{"formula": "Si(100)-2×1 saturated with one OH and one H per dimer (OH groups aligned on one side of the row)", "case": "band of the Si-H stretch of SiH bonded to three Si (2 modes per cell) at the reacting site after the step O-H* + O-MoO2Cl* → (O)2MoO2* + HCl (earlier: MoO2Cl2 binds at O-H and loses Cl as HCl), simulation cell of 1.2 nm²", "xc": "r²SCAN+rVV10", "remark": "the product may have lower forms", "harmonic wavenumber of the lowest mode in the band [1/cm]": 2174, "harmonic wavenumber of the highest mode in the band [1/cm]": 2181}
{"formula": "Q³ α-cristobalite SiO2(101) surface (4.9 SiOH nm⁻²)", "case": "band of the Si-O stretch of OH bonded to Hf and Si (mixed with the torsion of OH bonded to Si; 2 modes per cell) at the reacting site before the step Hf-O-H* + InMe3 → Hf-O-InMe2* + CH4 (earlier: HfCl4 binds at O-H and loses Cl as HCl, then H2O replaces the grafted group's Cl with OH, releasing HCl (three times)), simulation cell of 1.6 nm²", "xc": "r²SCAN+rVV10", "remark": "such values missed their lab check in r2SCAN+rVV10", "harmonic wavenumber of the lowest mode in the band [1/cm]": 839, "harmonic wavenumber of the highest mode in the band [1/cm]": 857, "harmonic vibrational frequency for an electric field normal to the surface [1/cm]": 856, "harmonic IR band position for light polarized parallel to the surface [1/cm]": 841}
{"formula": "amorphous InGaZnO4 surface carrying 6.9 × 10¹⁴ OH/cm²", "case": "band of the antisymmetric C-H stretch of CH3 bonded to C (4 modes per cell) at the reacting site before the step O-SiH2(NEt2)* + H2O → O-SiH2(OH)* + HNEt2 (earlier: SiH2(NEt2)2 binds at O-H and loses NEt2 as HNEt2), simulation cell of 1.2 nm²", "xc": "r²SCAN+rVV10", "remark": "such values missed their lab check in r2SCAN+rVV10; one small patch, and a learned potential made the glass", "harmonic wavenumber of the lowest mode in the band [1/cm]": 3089, "harmonic wavenumber of the highest mode in the band [1/cm]": 3111}
{"formula": "hydroxylated monoclinic HfO2(-111), with 2.3 terminal OH and 2.3 bridging OH per nm²", "case": "band of the bend of OH bonded to two Hf (the lower in wavenumber of 2 such; 3 modes per cell) at the reacting site before the step O-H* + TiCl4 → O-TiCl3* + HCl, 1.3 nm² cell", "xc": "r²SCAN+rVV10", "remark": "such values missed their lab check in r2SCAN+rVV10", "harmonic wavenumber of the lowest mode in the band [1/cm]": 923, "harmonic wavenumber of the highest mode in the band [1/cm]": 944}
{"formula": "Ir(111) surface with a (2×2) overlayer of O in fcc hollows at 0.25 ML coverage", "case": "band of the antisymmetric C-H stretch of CH3 bonded to Pt (6 modes per cell) at the reacting site after the step Pt(MeCp)Me3 → C9H15Pt* + H* (Pt(MeCp)Me3 dissociates at a C-H bond of the ring's methyl), simulation cell of 1.0 nm²", "xc": "r²SCAN+rVV10", "remark": "such values missed their lab check in r2SCAN+rVV10; the product may have lower forms", "harmonic wavenumber of the lowest mode in the band [1/cm]": 3092, "harmonic wavenumber of the highest mode in the band [1/cm]": 3135}
{"formula": "β-phase Si3N4 (0001) surface with areal densities of 6.0 NH2/nm² and 6.0 NH/nm²", "case": "band of the antisymmetric Si-N stretch of NH bonded to two Si (2 modes per cell) at the reacting site after the step N-H* + HfI4 → N-HfI3* + HI, simulation cell of 1.5 nm²", "xc": "r²SCAN+rVV10", "remark": "such values missed their lab check in r2SCAN+rVV10; the product may have lower forms", "harmonic wavenumber of the lowest mode in the band [1/cm]": 934, "harmonic wavenumber of the highest mode in the band [1/cm]": 965, "harmonic vibrational frequency for an electric field normal to the surface [1/cm]": 944, "harmonic IR band position for light polarized parallel to the surface [1/cm]": 954}
{"formula": "clean Ru(0001) surface", "case": "band of the C-H stretch of CH bonded to two C and Ru (7 modes per cell) at the reacting site after the step RuCp2 → C10H9Ru* + H* (RuCp2 dissociates at a C-H bond of a ring), simulation cell of 1.0 nm²", "xc": "r²SCAN+rVV10", "remark": "such values missed their lab check in r2SCAN+rVV10; the product may have lower forms", "harmonic wavenumber of the lowest mode in the band [1/cm]": 3187, "harmonic wavenumber of the highest mode in the band [1/cm]": 3232}
{"formula": "hydroxylated α-Al2O3(0001) slab bearing 15.3 bridging OH per square nanometer of surface", "case": "band of the bend of OH bonded to two Al (mixed with the bend of OH bonded to two Al and Hf; the 2nd highest in wavenumber of 3 such; 5 modes per cell) at the reacting site before the step O-H* + (O)2HfCl2* → (O)3HfCl* + HCl (earlier: HfCl4 binds at O-H and loses Cl as HCl, then the grafted group loses Cl as HCl to another O-H), simulation cell of 1.4 nm²", "xc": "r²SCAN+rVV10", "remark": "such values missed their lab check in r2SCAN+rVV10", "harmonic wavenumber of the lowest mode in the band [1/cm]": 889, "harmonic wavenumber of the highest mode in the band [1/cm]": 957}
{"formula": "clean Mo(110) surface", "case": "band of the umbrella of CH3 bonded to C (mixed with the antisymmetric deformation of CH3 bonded to C; the lower in wavenumber of 2 such; 2 modes per cell) at the reacting site after the step ZnEt2 → ZnEt* + Et*, simulation cell of 1.1 nm²", "xc": "r²SCAN+rVV10", "remark": "such values missed their lab check in r2SCAN+rVV10; the product may have lower forms", "harmonic wavenumber of the lowest mode in the band [1/cm]": 1388, "harmonic wavenumber of the highest mode in the band [1/cm]": 1419}